compound & space group & case & method & remark & result \\
\hline
FrRbSb3 & Fmmm & neutral Rb vacancy, 30-atom cell, from the pure elements & r²SCAN+SOC & doubtful: it includes the strain energy of another functional's geometry & formation enthalpy 2.21 eV \\
WCrO4 & Cmmm, No. 65 & - & r²SCAN & not the ground state & total magnetic moment per atom 0.54 μ_B/atom \\